[GGA-PBEsol] intermetallic Au₂InBi₃ (P4/mmm, no. 123) (remark: doubtful): electronic DOS in a window of about ±0.2 eV centered on the Fermi energy = 0.456 states/eV per atom
[GGA-PBEsol] TiNi₆Sb (titanium nickel antimonide) (P4/mmm, no. 123): electronic DOS in a window of about ±0.2 eV centered on the Fermi energy = 0.518 states/eV per atom
[GGA-PBEsol] CoFePdNi (P2/m): electronic DOS in a window of about ±0.2 eV centered on the Fermi energy = 0.845 states/eV per atom, average Fermi velocity = 3.112 10⁵ m/s, spin polarization near the Fermi level = -66.78 %, Voigt–Reuss–Hill shear modulus = 103.0 GPa, polycrystalline Young's modulus (Hill) = 266.0 GPa, maximum spin magnetic moment on a single atom = 2.830 μ_B
[optB88-vdW] Au2Ag2Ga (P4/mbm), -1% uniaxial strain along [110]: electronic DOS in a window of about ±0.2 eV centered on the Fermi energy = 0.301 states/eV per atom
[GGA-PBEsol] intermetallic VFeCoPd (Pmmm, no. 47) (remark: doubtful): electronic DOS in a window of about ±0.2 eV centered on the Fermi energy = 0.507 states/eV per atom, average Fermi velocity = 3.256 10⁵ m/s, spin polarization near the Fermi level = -79.47 %, Voigt–Reuss–Hill shear modulus = 127.7 GPa, polycrystalline Young's modulus (Hill) = 319.9 GPa, maximum spin magnetic moment on a single atom = 2.147 μ_B
[HSE06] intermetallic Zr₅Ta (P-62m, no. 189): electronic DOS in a window of about ±0.2 eV centered on the Fermi energy = 0.966 states/eV per atom
[PBEsol+SOC] intermetallic CrMnPd₆ (P4/mmm, no. 123): electronic DOS in a window of about ±0.2 eV centered on the Fermi energy = 1.290 states/eV per atom, maximum spin magnetic moment on a single atom = 3.795 μ_B, largest orbital moment magnitude on any atom = 0.057 μ_B
[LDA] intermetallic Li₂CdIn (F-43m, no. 216): electronic DOS in a window of about ±0.2 eV centered on the Fermi energy = 0.241 states/eV per atom, average Fermi velocity = 11.28 10⁵ m/s